At the PW91 level, wurtzite Si0.5Ge0.5 ([11-20] axis strained uniaxially by -4.5%) shows a lowest optical-branch frequency at the BZ center (negative for an imaginary mode) of 68.20 cm-1.